At the r2SCAN+rVV10 level, a (20-21)-oriented surface of platinum thallium antimonide (Pt2TlSb) in #187 shows an E_surf of 1.22 J/m2.
At the r2SCAN+rVV10 level, a (111)-oriented surface of Ca-Pt compound CaPt in #221 shows an E_surf of 1.22 J/m2.
According to r2SCAN, a (001)-oriented surface of scandium zirconium vanadium silicide (ScZrV2Si2) in #99 has an E_surf of 1.48 J/m2.
At the r2SCAN+rVV10 level, a (111)-oriented surface of lithium platinum antimonide (Li2PtSb) in #216 shows an E_surf of 0.76 J/m2.